DFT results

B2GP-PLYP-D3(BJ)//ωB97X-D3(BJ) gives gaseous HfCp(OH)3 (name: (cyclopentadienyl)trihydroxohafnium) (remark: not checked against measurements; the ion is at best metastable) an adiabatic electron affinity of -0.80 eV and an anion vertical detachment energy of 1.04 eV.
r²SCAN-D4//ωB97X-D3(BJ) gives the gas-phase ion-pair formation e⁻ + WO2(OMe)2 → WO2(OMe)⁻ + OCH3⁺ (rearranged) + e⁻ (remark: not checked against measurements) a thermochemical threshold energy at 0 K of 10.14 eV.